Ba1 Bi1 Na1 (P-62m), (10-10) slab, 14.8 Å thin film by PBE+D3(BJ) (remark: doubtful: it includes the strain energy of another functional's geometry) → surface energy γ 0.68 J m-2
Al3 As3 Ga1 In2 P3 (Cm), (0 1 0) slab, 18.2 Å thin film by PET-OMAD-S (machine-learned potential) → surface energy γ 0.76 J m-2
ordered Sn0.5Ge0.5N (Ima2), (0 1 0) slab, 7.7 Å thin film by MACE-MPA-0 (machine-learned potential) → surface energy γ 0.72 J m-2
breithauptite (nickel antimonide) (P63/mmc), (10-10) slab, 10.2 Å thin film by r2SCAN (remark: doubtful: it includes the strain energy of another functional's geometry) → surface energy γ 0.91 J m-2
O6 Sn1 Sr2 Ti1 (I4/m), (1 0 0) slab, 11.2 Å thin film by PBE (remark: doubtful: it includes the strain energy of another functional's geometry) → surface energy γ 0.98 J m-2
W3MoSi8 (Immm), (010) surface, 11.8 Å film by vdW-DF-cx (remark: doubtful: it includes the strain energy of another functional's geometry) → surface energy γ 2.88 J m-2
Ag1 Co1 (P-6m2), (11-20) slab, 9.2 Å thin film by EAM (force field) → surface energy γ 1.23 J m-2
Mn1 Ni1 Se1 Te1 (P3m1), (11-20) slab, 5.8 Å thin film by PET-OMat-S (machine-learned potential) → surface energy γ 0.20 J m-2
As1 Nb1 Si1 (P4/nmm), (1 0 0) slab, 13.9 Å thin film by MACE-MPA-0 (machine-learned potential) → surface energy γ 1.87 J m-2
rutile germania (P42/mnm), (1 1 0) slab, 15.7 Å thin film by AM05 (remark: doubtful: it includes the strain energy of another functional's geometry) → surface energy γ 0.97 J m-2
CsCl-type LiHg (Pm-3m), (110) surface, 6.9 Å film by WC (remark: doubtful: it includes the strain energy of another functional's geometry) → surface energy γ 0.65 J m-2
K1 O2 Sc1 (R-3m), (11-20) slab, 6.4 Å thin film by PBEsol → surface energy γ 0.98 J m-2
EuGe2-type CaSi2 (P-3m1), (11-20) surface, 15.5 Å film by PBEsol → surface energy γ 0.86 J m-2
copper diphosphide (CuP2) (P21/c), (0 0 1) slab, 13.7 Å thin film by PBE (remark: doubtful: it includes the strain energy of another functional's geometry) → surface energy γ 1.16 J m-2
Ir1 Si2 Ti1 (P21/m), (0 0 1) slab, 18.1 Å thin film by r2SCAN → surface energy γ 1.87 J m-2
Al1 Ga1 In3 P5 (R3m), (11-20) slab, 8.1 Å thin film by LAK (remark: doubtful: it includes the strain energy of another functional's geometry) → surface energy γ 0.75 J m-2